Calculated properties

Formula & Case & Method & Remark & Adsorption energy before reaction (negative if bound) [eV] & Reaction energy (from the separated reactants to the product) [eV] \\
\hline
a-SiO$_2$ with a free-OH surface coverage of 1.4 groups/nm² & etch step (*O)3SiF + H2O(g) → (*O)2SiF(OH) + *OH (H2O breaking the Si-O back bond), at the Si that starts bonded to F at 1.58, O at 1.63, O at 1.63 and O at 1.65 Å, whose 1.65 Å bond breaks, 1.45 nm² cell & rev-vdW-DF2//r2SCAN+rVV10 & not checked against measurements; one patch of a glass that a learned potential made; one site of one small amorphous model; the surface is metastable, as it has a lower form & -0.78 & -1.59 \\